{"compound": "interface of Ga0.1875In0.8125As with Ga0.8125Al0.1875Sb, coherently strained to (001)-oriented InAs", "method": "HSE06 with spin–orbit coupling", "CBO (Ga0.8125Al0.1875Sb relative to Ga0.1875In0.8125As) [eV]": 1.01, "VBO (Ga0.1875In0.8125As relative to Ga0.8125Al0.1875Sb) [eV]": -0.465, "theoretical band gap Eg of Ga0.1875In0.8125As [eV]": 0.262, "theoretical band gap Eg of Ga0.8125Al0.1875Sb [eV]": 0.810}